Ga4TeSe2S (space group #160), +2.4% (0001) biaxial strain by PBE+D3(BJ) -> strain normal to the (0001) plane -1.737 %
TaSi2C3 (space group #156), +1% (0001) biaxial strain by DFT (PBEsol) -> strain normal to the (0001) plane -0.465 %
Si3Ge2Sn (space group #156), +3.6% (0001) biaxial strain by DFT (PBEsol) -> strain normal to the (0001) plane -1.570 %
wurtzite aluminum nitride, +2% (0001) biaxial strain by DFT (r2SCAN) -> strain normal to the (0001) plane -1.156 %